Simulation summary

## α-cristobalite SiO2(101) with 4.9 single silanols per nm², band of the O-H stretch of weakly hydrogen-bonded OH bonded to Si (the higher in wavenumber of 2 such; 2 modes per cell) at the reacting site before the step O-H* + Mo(NtBu)2(NMe2)2 → O-Mo(NtBu)2(NMe2)* + HNMe2, 1.6 nm² cell
r2SCAN+rVV10 results
remark: not checked against measurements
IR intensity per cell with the field normal to the surface: 7.8 km/mol

## a-In-Ga-O (cation ratio In:Ga = 1:1), O atom (bonded to 1 In and 2 Ga at 1.87 to 2.14 Å), defect-free quenched configuration #7
HSE06 on r2SCAN geometries results
remark: such values missed their lab check; a learned potential made the glass
¹⁷O quadrupolar coupling constant C_Q: 3.96 MHz

## As_Ga centre near the interface of HfO2-capped GaAs(110), 1.1 Å into the GaAs from interface 2, the lower (110) face of GaAs against HfO2, site bonded to 3 As + 1 O
HISS results
remark: one site in one model; one charge is only metastable; the same calculation in HSE06 missed its lab check
+1/0 CTL relative to the GaAs VBM: -0.02 eV

## short-circuited stack of SrO-terminated SrRuO3(001) bottom electrode, tetragonal P4mm PbTiO3 (001) film and Pd(001) top electrode, 17 cation planes thick, ending in TiO2, cubic perovskite SrRuO3 and fcc Pd strained to fit the film, abrupt single-domain model, polarized toward the top interface, planes counted from the interface that the polarization points away from
r2SCAN+rVV10 results
remark: not checked against measurements
average Bader charge of the cations in cation plane 1: 2.31 e
average Bader charge of the cations in cation plane 2: 1.44 e
average Bader charge of the cations in cation plane 3: 2.32 e
average Bader charge of the cations in cation plane 4: 1.44 e
average Bader charge of the cations in cation plane 5: 2.32 e
average Bader charge of the cations in cation plane 6: 1.44 e

## zinc oxide, vacancy–F defect pair (V_Zn–F_O), net magnetization 1 μB (q = 0), 0 μB (q = -1)
HSE06 + one-dimensional multiphonon theory results
remark: from an extrapolated curve; near or past the s-wave limit, so it only shows fast capture; such values missed their lab check badly, and real capture can be far faster
direct multiphonon hole capture cross-section at 300 K, charge state -1: 5.4e-13 cm²
direct multiphonon hole capture cross-section at 150 K, charge state -1: 9.4e-13 cm²
direct multiphonon hole capture cross-section at 450 K, charge state -1: 4.2e-13 cm²
direct multiphonon rate coefficient for hole capture at T = 300 K into the defect with initial charge q = -1: 4.9e-06 cm³/s
E_a of the hole-capture cross-section σ_p(T) around 300 K (initial charge state q = -1): -0.02 eV

## Cl/Si(111) (1 ML, one Cl on each top Si), Xe atom (no bond to the surface) of reacted XeF2 (split into Xe (with no bond to the surface) and 2 × F (on Si)), at a coverage of 0.87/nm²
HSE06 ΔSCF on r2SCAN+rVV10 geometries results
remark: not checked against measurements; other products may be lower
ΔE_B(Xe 3d5/2) relative to Xe bound to 2 F in XeF2(g): -4.75 eV

## amorphous HfO2 with 6.7 F per nm², surface F atom (bonded to Hf; 1.8 Å below the adsorbate-free surface's top heavy atom) beside intact adsorbed ZnEt2, coverage 0.84 per nm²
r2SCAN ΔSCF on r2SCAN+rVV10 geometries results
remark: its lab check passed, but had no case like this; one small patch, and a learned potential made the glass; the surface is metastable, as it has a lower form; a bond of the surface opens
F 1s core-level binding energy (CLBE, from the surface's pre-adsorption vacuum level, aligned to one measured peak): 690.26 eV

## a free-standing (100) film of 8 cation layers cut from tetragonal (P42/nmc) Hf0.5Zr0.5O2, indexed on a 3.6 × 3.6 × 5.2 Å cell, Hf and Zr in alternate planes, bare
HSE06 on r2SCAN+rVV10 geometries results
remark: not checked against measurements; it may have no barrier to the lower form; only metastable; the k-mesh can miss a band edge
electron affinity referenced to the mean vacuum level of the two surfaces: 2.21 eV